{"compound": "PbTeI6", "space_group": "R3", "method": "rev-vdW-DF2", "computed band gap [eV]": 1.52}
{"compound": "ZrSCl6", "space_group": "P-1", "method": "HSE06", "computed band gap [eV]": 3.79}